Relaxed structures from a DFT study of gaseous Ni(allyl)(hfac); name: (allyl)(hexafluoroacetylacetonato)nickel

They can include metastable forms and fragments. An ion may have rearranged or come apart. Learned potentials proposed many of the starting structures.

The neutral form of Ni(allyl)(hfac) (8 C, 6 F, 6 H, 1 Ni and 2 O atoms, singlet), relaxed in ωB97X-D3(BJ):
23
pbc="F F F"
Ni -1.048 -0.294 0.683
C -2.491 0.52 1.779
C -2.872 -0.757 1.328
C -1.973 -1.813 1.567
H -1.968 0.632 2.738
H -3.007 1.409 1.41
H -3.631 -0.855 0.543
H -1.415 -1.857 2.511
H -2.083 -2.76 1.033
F 2.806 -2.624 -0.337
C 2.191 -1.997 -1.353
F 1.493 -2.91 -2.044
F 3.14 -1.503 -2.166
C 1.251 -0.901 -0.804
O 0.285 -1.364 -0.145
C 1.555 0.441 -1.062
C 0.747 1.467 -0.557
C 1.138 2.934 -0.84
F 2.245 3.037 -1.594
F 0.142 3.564 -1.482
F 1.365 3.581 0.314
O -0.301 1.362 0.129
H 2.433 0.689 -1.652

The cation of Ni(allyl)(hfac) (8 C, 6 F, 6 H, 1 Ni and 2 O atoms, charge +1, doublet), relaxed in ωB97X-D3(BJ):
23
pbc="F F F"
Ni -0.605 -1.817 0.268
C -1.848 0.383 1.08
C -2.406 -1.023 0.935
C -2.049 -2.032 1.793
H -1.847 0.756 2.112
H -2.332 1.101 0.408
H -3.174 -1.184 0.171
H -1.453 -1.838 2.693
H -2.525 -3.016 1.718
F 3.928 -0.393 -1.499
C 2.849 -0.928 -2.084
F 3.061 -2.211 -2.319
F 2.623 -0.289 -3.239
C 1.619 -0.722 -1.156
O 0.982 -1.727 -0.838
C 1.344 0.663 -0.792
C 0.34 1.074 0.015
C 0.059 2.564 0.263
F 1.076 3.316 -0.134
F -1.042 2.927 -0.416
F -0.164 2.768 1.566
O -0.431 0.2 0.677
H 1.995 1.426 -1.221

The anion of Ni(allyl)(hfac) (8 C, 6 F, 6 H, 1 Ni and 2 O atoms, charge -1, doublet), relaxed in ωB97X-D3(BJ):
23
pbc="F F F"
Ni -1.019 -0.284 0.701
C -2.481 0.535 1.798
C -2.834 -0.748 1.334
C -1.953 -1.814 1.596
H -1.979 0.655 2.765
H -2.994 1.42 1.411
H -3.572 -0.845 0.528
H -1.409 -1.863 2.547
H -2.053 -2.757 1.052
F 2.703 -2.783 -0.377
C 2.162 -1.986 -1.344
F 1.502 -2.847 -2.175
F 3.211 -1.509 -2.064
C 1.272 -0.911 -0.788
O 0.268 -1.397 -0.085
C 1.545 0.434 -1.046
C 0.753 1.48 -0.565
C 1.111 2.905 -0.875
F 2.217 3.033 -1.654
F 0.115 3.573 -1.527
F 1.355 3.65 0.243
O -0.336 1.378 0.172
H 2.417 0.68 -1.65
